First-principles data

YC6 in R-3m | PET-OMat-S (machine-learned potential) | atomic volume: 10.3 Å³ per atom
W4Se3STe4 in Cm | rVV10 | formation energy per atom: -0.25 eV/atom
Mg3HgO4 in P4/mmm | GGA-PBEsol | DOS within ~0.2 eV of E_F: 0.052 states/eV per atom | Hill-averaged shear modulus G_H: 59.10 GPa | Young's modulus (Voigt–Reuss–Hill average): 155.7 GPa | stiffness matrix element C11: 268.1 GPa | stiffness matrix element C12: 95.08 GPa | stiffness matrix element C13: 102.4 GPa
Sn2Mn2Ca in I4/mmm | LDA (remark: doubtful: it includes the strain energy of another functional's geometry) | formation energy per atom: 0.01 eV/atom
In4AlAs4Sb in R3m, +1.5% shear strain between [1-100] and [11-20] | r²SCAN | ΔE vs. the undeformed cell: 0.658 meV atom⁻¹ | shear stress τ: 0.490 GPa
Cd2SeTe in P3m1 | r²SCAN | Hill-averaged shear modulus G_H: 14.13 GPa | Young's modulus (Voigt–Reuss–Hill average): 38.28 GPa | stiffness matrix element C11: 63.86 GPa | stiffness matrix element C12: 36.42 GPa | stiffness matrix element C13: 30.23 GPa
AlSrF6 in Fm-3m, +3.6% biaxial strain in the (001) plane, other dimensions held | r²SCAN (remark: without LO-TO splitting) | highest phonon wavenumber at q = 0 (without LO–TO splitting): 593 cm^-1
AlB2-type zirconium diboride | vdW-DF-cx | lowest optical phonon frequency at Γ (imaginary shown as negative): 456.7 cm^-1
SnZnCuLiS2Se2 in P1 | r²SCAN | mean interatomic distance between lithium and its 4 nearest neighbouring atoms: 2.452 Å
Sr2AgAuCu2Si4 in C222 | GGA-PBEsol | formation energy per atom: -0.42 eV/atom
Al5AsSb4 in R3m, +3% uniaxial strain along [1-100] | HSE | lattice parameter a: 4.383 Å | c lattice constant: 52.35 Å | density ρ: 4.064 g/cm^3 | avg. NN distance r_NN: 2.613 Å | minimum distance from As to its nearest neighbors: 2.472 Å | longest As bond length in the first coordination shell: 2.633 Å
AlBr2 in C2/m | PBEsol+D4 (remark: doubtful: it relaxed to a cell whose proportions differ from the given one's by over 8%) | atomic volume: 30.1 Å³ per atom
CoNb2 in I4/mcm | HSE03 (remark: without LO-TO splitting) | highest phonon wavenumber at q = 0 (without LO–TO splitting): 315 cm^-1
YNi2Al in P63/mmc | LAK | formation energy per atom: -0.50 eV/atom
GaAl3N2AsSb in Pmm2 | GGA-PBEsol | formation energy per atom: -0.43 eV/atom
GaSc3N4 in Pmmm, +2.4% biaxial strain in the (010) plane, other dimensions held | r²SCAN | ΔE vs. the undeformed cell: 18.32 meV atom⁻¹ | average in-plane normal stress (+ tensile, − compressive): 10.69 GPa
WPt2 in Immm, +2% biaxial strain in the (001) plane | HSE | atomic volume: 15.4 Å³ per atom
PbSnBa2O6 in C2/m, +2% uniaxial strain along [100] | HSE (remark: without LO-TO splitting) | highest phonon wavenumber at q = 0 (without LO–TO splitting): 706 cm^-1
BaSiN2 in I-42d, +2.4% biaxial strain in the (110) plane, other dimensions held | HSE | lowest optical phonon frequency at Γ (imaginary shown as negative): 73.04 cm^-1
BaSrTa2O6 in P4/mmm, +3.6% shear strain between [001] and [110] | r²SCAN+rVV10 | DOS within ~0.2 eV of E_F: 0.241 states/eV per atom | ΔE vs. the undeformed cell: 3.475 meV atom⁻¹ | shear stress τ: 2.407 GPa
SnAl2BaO6 in P-3m1 | SevenNet-0+D3(BJ) (machine-learned potential) (remark: doubtful: the cell is unstable against strain in DFT) | bulk modulus B_0: 137 GPa
AuRbSeTe2 in C2/c | r²SCAN+D3(BJ)-ATM | harmonic average of the effective mass of holes over crystal directions: 0.631 m_0
Cd7STe6 in R-3m | LDA | atomic volume: 25.5 Å³ per atom
PbCd2SeTe2 in Cm, +1.5% uniaxial strain along [010], other dimensions held | HSEsol | calculated band gap E_g: 1.80 eV
CuAl2Mo in P4/mmm | GGA-PBEsol | DOS within ~0.2 eV of E_F: 0.550 states/eV per atom | Hill-averaged shear modulus G_H: 54.98 GPa | Young's modulus (Voigt–Reuss–Hill average): 147.8 GPa | stiffness matrix element C11: 247.8 GPa | stiffness matrix element C12: 113.3 GPa | stiffness matrix element C13: 128.4 GPa
Pt5W in P2/m | HSEsol | atomic volume: 14.9 Å³ per atom
ZnMgSe2 in Pmma | MS2 | calculated minimum direct band gap: 2.034 eV
Sr4GeSn in R-3m | GGA-PBEsol | atomic volume: 38.8 Å³ per atom
MoV2Si in Ama2 | r²SCAN | atomic volume: 13.3 Å³ per atom
AcZn2PN4 in I-42m, +2.25% biaxial strain in the (100) plane | GGA-PBEsol | static dielectric constant κ: 17.9
Al2CuBa in R-3m | PET-OMat-S (machine-learned potential) | formation energy per atom: -0.22 eV/atom
CaAl2C2 in P-3m1 | AK13 | harmonic average of the effective mass of holes over crystal directions: 0.534 m_0